{"compound": "RbKTiCl6", "space_group": "I-4", "method": "DFT-LDA", "remark": "doubtful", "harmonic mean of the directional hole effective masses [m_e]": 1.476}